Compound  Symmetry  Functional  Result
TaV4Si3  I4/mcm  PET-OMAD-S (machine-learned potential)  G_VRH 105.5 GPa; Hill-averaged Young's modulus 266.7 GPa; elastic constant C11 394.2 GPa; elastic constant C12 102.2 GPa; elastic constant C13 100.4 GPa; elastic constant C33 313.3 GPa
C₂GeRe₄SiY₂  Amm2  WC  near-Fermi-level density of states (DOS, window half-width ≈ 0.2 eV) 0.470 states/eV per atom